Simulation summary

hybrid DFT (HSE06) gives zinc replacing lithium in hexagonal Li$_{3}$P (Wyckoff position 2b at (0, 0, 0.25)) an ε(+/0) − E$_{v}$ of 1.27 eV and an E$_{c}$ − ε(+/0) of 0.04 eV.
hybrid DFT (HSE06) gives a (110)-oriented surface of monoclinic LiAlSi$_{2}$O$_{6}$ (#15) (O termination above AlO, from the bulk band edges) a valence band maximum below the vacuum level of 9.14 eV.
r2SCAN with HSE06 band edges predicts that an oxygen monovacancy in trigonal CaVAsO$_{6}$ (#163) (under the most favorable growth conditions for the defect) (remark: further charges may be stable; By its imaginary polar vibration the perfect crystal would distort at 0 K, and these numbers are for the undistorted form) has a formation energy at the VBM for charge state +2 of -4.21 eV and a formation energy at the VBM for charge state +1 of -2.09 eV.
DFT (r2SCAN) predicts that a (010)-oriented surface of wurtz-kesterite Ag$_{2}$ZnSiS$_{4}$ (S termination above AgZnS, from the bulk band edges) has a conduction band minimum below the vacuum level of 3.93 eV.
hybrid DFT (HSE06) gives fluorine replacing oxygen in rhombohedral ordered LiTa$_{0.125}$Nb$_{0.875}$O$_{3}$ (#146) (Wyckoff position 9b at (0.02, 0.67, 0.22)) (remark: further charges may be stable) an emission FWHM at 300 K for hole capture in charge state 0 of 0.54 eV.
DFT (r2SCAN) predicts that an isolated Mn solute atom in hexagonal Ni$_{2}$HfSb (#194) (remark: it replaces Hf) has an enthalpy of solution at saturation of 0.73 eV, a change in volume on solute incorporation of -1.9 Å³ per solute atom and an impurity moment μ$_{imp}$ of 4.2 Bohr magnetons.
r2SCAN with HSE06 band edges predicts that aluminum replacing silicon in monoclinic K$_{2}$Si$_{2}$O$_{5}$ (#9) (4a position with (x, y, z) = (0.1, 0.27, 0.22)) has an ε(0/-) − E$_{v}$ of 1.94 eV and an E$_{c}$ − ε(0/-) of 4.23 eV.
RPA+ on r2SCAN's orbitals predicts that helium hopping between interstitial positions in ordered zinc blende In$_{0.5}$Ga$_{0.5}$As (q = 0) has a diffusion barrier in the (0 0 1) plane of 0.49 eV.
r2SCAN with HSE06 band edges gives interstitial Cu in anhydrite (CaSO4) (Cmcm) (in the growth that favours it most) (remark: further charges may be stable) a formation energy at the VBM for charge state +3 of -1.93 eV, a formation energy at the VBM for charge state +2 of -2.50 eV, a formation energy at the VBM for charge state +1 of -0.97 eV, a formation energy at the VBM for charge state 0 of 4.95 eV and a formation energy at the VBM for charge state -1 of 9.99 eV.
DFT (r2SCAN) gives the (110) surface of LaZn4 (Cmcm) (ending in Zn over La) a mean of the two principal surface stresses (tension positive) of 0.6 N/m.
DFT (r2SCAN) predicts that the (001) surface of ZnSn2O5 (Cmcm) (ending in half a plane of ZnO over O, from the bulk band edges) has a conduction band minimum below the vacuum level of 5.47 eV.
DFT (r2SCAN) gives the DyPd2Si2 (001) surface (I4/mmm) (outermost layer Dy, subsurface Si) a work function φ of 2.90 eV.